{"formula": "CaGePd", "sg": "P6₃/mmc, no. 194", "xc": "MACE-MPA-0 (machine-learned potential)", "bulk modulus B0 [GPa]": 54}
{"formula": "As₄Li₆LuY", "sg": "C2/m, no. 12", "xc": "DFT-PBEsol", "bulk modulus B0 [GPa]": 59}